- amorphous InGaZnO4, Zn atom (bonded to 5 O; 3.93 Å from the defect) at an O vacancy (charge 0; the missing O was bonded to 1 In, 1 Ga and 2 Zn; nearest metals Ga at 1.8 Å, In at 2.3 Å, Zn at 2.5 Å, Zn at 2.5 Å and Zn at 3.2 Å): LAK on r²SCAN geometries (remark: such values missed their lab check; a learned potential made the glass; the sign means little, as η is near 1) ⁶⁷Zn quadrupole coupling constant (C_Q) -15.6 MHz